crystal  space group  method  remark  Mn₂V₂O₇–Mn₂P₂O₇ mixing energy (C2/m endmembers as reference) [meV per atom]
Mn2VPO7  Cm  PBEsol+U  doubtful: it includes the strain energy of another functional's geometry  -10.94